{"formula": "MnPdPt4", "sg": "C2/m", "xc": "BLYP", "remark": "not the ground state; doubtful: it includes the strain energy of another functional's geometry", "formation energy per atom [eV per atom]": -0.1}
{"formula": "trigonal CsRb₃KNaAs₂", "sg": "P3m1, #156", "xc": "PET-OMat-S (machine-learned potential)", "formation energy per atom [eV per atom]": -0.3}
{"formula": "tetragonal Na₂TlPO₄", "sg": "I-42m, #121", "xc": "MS0", "formation energy per atom [eV per atom]": -2.1}
{"formula": "monoclinic Mn₁₆SiGe", "sg": "C2/m, #12", "xc": "r2SCAN meta-GGA", "remark": "doubtful: a missing or small moment may come from starting with too little spin, or none", "formation energy per atom [eV per atom]": 0.4}